DFT results

compound & symmetry & theory & result \\
\hline
tetragonal Sr$_{4}$Ag$_{3}$Bi$_{8}$ & P$\bar{4}$m2, no. 115 & r²SCAN+rVV10 & NN Ag–Bi separation 2.82 angstrom; NN Bi–Bi separation 3.32 angstrom; NN Sr–Ag separation 3.32 angstrom; NN Sr–Bi separation 3.41 angstrom \\
orthorhombic LaCe$_{2}$PbSn$_{6}$ & Cmmm, no. 65 & r2SCAN & NN Sn–Sn separation 3.03 angstrom; NN Ce–Sn separation 3.28 angstrom; NN La–Pb separation 3.28 angstrom \\
cubic Cd$_{4}$Be$_{3}$Si$_{3}$O$_{12}$Se & P$\bar{4}$3n, no. 218 & r2SCAN & NN Be–O separation 1.63 angstrom; NN Si–O separation 1.63 angstrom; NN Cd–O separation 2.21 angstrom; NN Cd–Se separation 2.61 angstrom \\
Ni2PtNpO8 & Cmmm & r²SCAN+U & NN Pt–O separation 1.92 angstrom; NN Np–O separation 1.97 angstrom; NN Ni–O separation 1.98 angstrom \\
trigonal CeGaSbO$_{6}$ & P$\bar{3}$1c, no. 163 & r2SCAN & NN Ga–O separation 1.98 angstrom; NN Sb–O separation 1.98 angstrom; NN Ce–O separation 2.29 angstrom \\
TlErTe2 & R-3m & r²SCAN+rVV10 & NN Er–Te separation 3.06 angstrom; NN Tl–Te separation 3.43 angstrom \\
rhombohedral Na$_{2}$LiCrBr$_{6}$ & R3, no. 146 & r²SCAN+U+rVV10 & NN Cr–Br separation 2.53 angstrom; NN Li–Br separation 2.65 angstrom; NN Na–Br separation 2.85 angstrom \\
orthorhombic PdAg$_{3}$ & Pmmn, no. 59 & r2SCAN & NN Ag–Ag separation 2.83 angstrom; NN Pd–Ag separation 2.85 angstrom \\
tetragonal K$_{2}$NaHTe & P4/mmm, no. 123 & r²SCAN+rVV10 & NN Na–H separation 2.48 angstrom; NN K–H separation 2.61 angstrom; NN K–Te separation 3.60 angstrom \\
monoclinic NaSnBrF$_{2}$ & P2$_{1}$/m, no. 11 & r2SCAN & NN Sn–F separation 2.09 angstrom; NN Na–F separation 2.31 angstrom; NN Na–Br separation 2.98 angstrom \\
tetragonal AcFePH & P4/nmm, no. 129 & r2SCAN & NN Fe–P separation 2.43 angstrom; NN Ac–H separation 2.57 angstrom \\
orthorhombic CaAg$_{2}$HfF$_{8}$ & Pmmm, no. 47 & r2SCAN & NN Hf–F separation 2.06 angstrom; NN Ca–F separation 2.29 angstrom; NN Ag–F separation 2.40 angstrom \\
Ni15Zn4Ga & P4/mmm & r2SCAN & NN Ni–Ga separation 2.50 angstrom; NN Ni–Ni separation 2.50 angstrom; NN Ni–Zn separation 2.50 angstrom \\
monoclinic NaHgMnCl$_{5}$ & C2/c, no. 15 & r²SCAN+U+rVV10 & NN Mn–Cl separation 2.35 angstrom; NN Hg–Cl separation 2.56 angstrom; NN Na–Cl separation 2.80 angstrom \\
hexagonal TiWP & P$\bar{6}$2m, no. 189 & r2SCAN & NN W–P separation 2.39 angstrom; NN Ti–P separation 2.62 angstrom \\
monoclinic Ba$_{2}$CaSn$_{2}$ & C2/m, no. 12 & r2SCAN & NN Sn–Sn separation 2.99 angstrom; NN Ca–Sn separation 3.22 angstrom; NN Ba–Sn separation 3.59 angstrom \\
C18H26N4O12Zn & P-1 & r²SCAN+rVV10 & NN H–O separation 0.98 angstrom; NN N–H separation 1.04 angstrom; NN H–C separation 1.08 angstrom; NN C–O separation 1.24 angstrom; NN N–C separation 1.33 angstrom; NN C–C separation 1.38 angstrom \\
rhombohedral LiGdSeS & R3m, no. 160 & r2SCAN & NN Gd–S separation 2.76 angstrom; NN Li–Se separation 2.79 angstrom \\
orthorhombic Cs$_{2}$Zn(N$_{3}$)$_{4}$ & Pca2$_{1}$, no. 29 & r2SCAN & NN N–N separation 1.15 angstrom; NN Zn–N separation 1.98 angstrom; NN Cs–N separation 3.17 angstrom \\
ZrCu2Zn9 & P6/mmm & r2SCAN & NN Cu–Zn separation 2.42 angstrom; NN Zr–Zr separation 2.82 angstrom \\
orthorhombic Zr$_{6}$PdZn$_{5}$ & Immm, no. 71 & r2SCAN & NN Zr–Zn separation 2.87 angstrom; NN Zr–Pd separation 2.89 angstrom \\
Ca7IrN6 & Ibam & r2SCAN & NN Ir–N separation 1.99 angstrom; NN Ca–N separation 2.33 angstrom \\
tetragonal ScNi$_{2}$Rh & P4/mmm, no. 123 & r2SCAN & NN Ni–Ni separation 2.63 angstrom; NN Sc–Rh separation 2.63 angstrom \\
trigonal ScZr$_{2}$Ir$_{3}$ & P$\bar{3}$m1, no. 164 & r2SCAN & NN Zr–Ir separation 2.81 angstrom; NN Sc–Ir separation 2.83 angstrom \\